r2SCAN run on Sc2Hf2O7 (C2/m) (remark: doubtful) finished: effective mass of electrons = 1.96 m_e
PBEsol run on Ba4OS3 (C2/m) finished: effective mass of electrons = 0.55 m_e
WC run on As2Ba3Cd3H3Sb (R3) finished: effective mass of electrons = 0.12 m_e
r2SCAN run on HgMg3Te3Se (R3m) finished: effective mass of electrons = 0.16 m_e
MS0 run on Be2Mg2STe3 (P-4m2) finished: effective mass of electrons = 0.37 m_e
LDA run on MgSnN2 (I-42d) finished: effective mass of electrons = 0.15 m_e
r2SCAN run on AgCs3K2Sb2 (R-3m) finished: effective mass of electrons = 0.21 m_e
PBEsol run on Ge7Si3 (R3m) finished: effective mass of electrons = 0.21 m_e